Computed values

Compound	Space group	Method	Remark	Ga2TeS–In2TeS mixing energy (R3m endmembers as reference) [meV atom⁻¹]
ordered In0.75Ga0.25Te0.5S0.5	Pm, monoclinic	r²SCAN	doubtful: it includes the strain energy of another functional's geometry	36.45